Computed values

[r²SCAN+rVV10] clean (10-10)-oriented slab of wurtzite ZnO, reaction ZnCl2(PMe3)* + PMe3(g) → ZnCl2(PMe3)2* at a top Zn atom (originally bonded to 3 O), 1.34 nm² cell (remark: not checked against measurements; a state may be metastable): ligand-uptake reaction energy = -1.28 eV
[ωB97M-V//ωB97X-D3(BJ)] gas-phase dissociative electron attachment e⁻ + Ti(NEtMe)3 → Ti(NEtMe)2⁻ + NEtMe (remark: not checked against measurements; spin-contaminated): 0 K thermochemical limit for the reaction = 3.14 eV
[ωB97M-V/SMD//B3LYP-D4] the second intermediate in the aqueous cleavage of the Si-Si bond of SiH2(OH)-Si(SiH3)3 (a cluster model of silicon) by HF2⁻, 3 further explicit waters, etchant at 1 mol/L, associative path; at this point: with the bond broken and a new group on the center: IAO charge on the central Si atom = 1.44 e, leaving-silicon IAO charge = -0.52 e, Wiberg bond order of the new Si–F bond = 0.61
[HSE06 on r²SCAN geometries] amorphous phase of In-Ga-Zn-O with 1:3:2 cation stoichiometry, Ga atom (bonded to 4 O; 3.34 Å from the defect) at interstitial H (charge +1; as a hydroxyl; nearest metals Zn at 2.4 Å, Ga at 2.4 Å, In at 2.7 Å, Zn at 3.1 Å and In at 3.1 Å) (remark: such values missed their lab check; a learned potential made the glass): gallium-71 quadrupolar coupling C_Q = -21.6 MHz
[r²SCAN on HSE06 geometries] alpha-aluminium oxide in R-3c, no. 167, nearest-neighbor Va(Al)–F(O) pair, charge -1, spin 1/2, about C1 symmetry, nucleus: F with 3 Al at 1.84 to 2.05 Å, part of the defect, 3.1 Å from the atom with the most spin: Voronoi spin population of the atom = 0.000 electrons
[DFT (r2SCAN)] amorphous InGaZnO4 (cooled at 270 K/ps), Zn atom (bonded to 4 O; 3.41 Å from the defect) at an O vacancy holding one H (charge +1; as H on metal; the missing O was bonded to 1 In and 2 Zn; nearest metals Zn at 1.8 Å, In at 2.2 Å, Zn at 2.3 Å, In at 2.8 Å and Ga at 3.1 Å) (remark: not checked against measurements; a learned potential made the glass; includes a lasting rearrangement of the glass; without the cell's charged background, about 0.2 eV higher per unit of positive charge; with the core hole its sign may differ): initial-state Zn 1s core-level binding energy shift relative to the Zn average in the defect-free film = -0.04 eV, initial-state chemical shift of the Zn 1s XPS binding energy from the same atom's defect-free value = 0.03 eV
[r²SCAN+rVV10] supported Ni_5 cluster on Ru(0001) with a quarter-monolayer (2×2) adlayer of hcp-site O (remark: the slab's magnetism may be an artefact; this method missed its lab check; reactions weren't searched for, so a lower one may exist): energy of the configuration with broken surface bonds relative to the lowest-energy intact one = -0.44 eV
[r²SCAN+rVV10] polar Pca2₁ orthorhombic HfO2, (001) film at 0% biaxial strain, uniform polarization reversal with oxygen crossing the cation planes, through Pbcm: average anion displacement relative to the cations = 0.688 Å, path-averaged dynamical charge of the anion = -2.04 e
[PBEsol on HSE06 geometries] Al2O3 on the In-terminated InAs(001) surface, model's 64 O atoms bonded to three Al in the amorphous Al2O3 in a stack (remark: atoms' shifts narrowly missed their lab check; one small model of the interface): site-averaged O 1s XPS binding energy shift from the mean peak position inside the amorphous Al2O3 (initial-state approximation) = 0.07 eV, lowest value of the initial-state O 1s core-level shift (CLS) with the mean line inside the a-Al2O3 layer taken as zero = -1.05 eV, highest initial-state O 1s binding energy shift with respect to the average inside the a-Al2O3 = 0.94 eV
[rev-vdW-DF2] the reaction CH2CH2CHC* → CHCH2CHC* + H* on Ir(211): C-H bond length in the transition state (breaking bond) = 1.53 Å, magnitude of the imaginary vibrational wavenumber at the saddle point, slab kept rigid = 734 cm⁻¹, net Bader charge of the adsorbate at the transition state = -0.42 e, zero-point energy contribution to the forward activation barrier = -0.12 eV
[r²SCAN+rVV10 on r²SCAN geometries] one extra Cs atom in 7% F fluorosilicate glass (SiOF), Fermi level at mid-gap (remark: not checked against measurements; the glass is a bond-switching model): ground-state charge state = 1 e
[B3LYP-D4/C-PCM] second transition state in the aqueous cleavage of the Ga-N bond of [Ga(OH)3-NH2]⁻ (a cluster model of GaN in an alkali) by HCl, 3 further explicit waters, etchant at 1 mol/L, its parts already together, a path on which the metal first binds the new group; at this point: Ga-N breaks: distance between the central Ga and the leaving N = 2.854 Å, unsigned wavenumber of the imaginary mode = 96 cm⁻¹
[PBE0-D3(BJ) on r²SCAN+rVV10 geometries] a-SiN:H ([H] = 20 at.%, cell composition Si44N62H26), reaction Si-H + H2S → Si-SH + H2 of one molecule with one Si-H bond, at one 1.47 Å bond picked as typical, with the attacked Si bonded to 1 H and 3 N, and the leaving H to 1 Si (remark: barely checked against measurements; the glass is a bond-switching model; other bonds change too; probably about 0.2 eV too low, to judge by coupled cluster on molecules; leaves out any barrier to the bond's final parting): relative TS energy ΔETS (w.r.t. the gas-phase reactant and guest-free glass) = 1.83 eV, reaction barrier measured from the molecule's most stable state beside the bond = 1.71 eV
[DFT (r2SCAN)] amorphous phase of In-Ga-Zn-O with 3:1:2 cation stoichiometry, Zn atom (bonded to 4 O at 1.90 to 1.99 Å), defect-free, quenched sample 6 (remark: such values missed their lab check; a learned potential made the glass; the sign means little, as η is near 1): ⁶⁷Zn C_Q = -15.3 MHz, asymmetry parameter of the nuclear quadrupole interaction = 1
[transition-state theory on optB88-vdW//r²SCAN+rVV10] NH2/NH-terminated amorphous Si3N4 (4.3 NH2/nm², 4.3 NH/nm²), AsH3 adsorbed, 1.16 nm² cell, gas at 10 Pa (remark: not checked against measurements; one patch of a glass that a learned potential made; the slab has a lower form): log10(equilibrium coverage) of the molecularly adsorbed species at 250 °C, as a fraction of sites and with reactions neglected = -7.7
[r²SCAN+rVV10] hydrogen-covered (000-1) surface of 4H-SiC, reaction SiH2Cl2(g) + H* → SiH2Cl* + HCl(g) (exchange with a surface group; the two bonds swap partners) at a surface C atom, 0.98 nm² cell: ZPE contribution to Ea (from the adsorbed state) = -0.13 eV, zero-point correction to ETS − E(separated reactants) = -0.12 eV, ZPE correction to the pre-reaction adsorption energy = 0.01 eV, ZPE correction to the reaction energy from separated reactants to separated products = -0.11 eV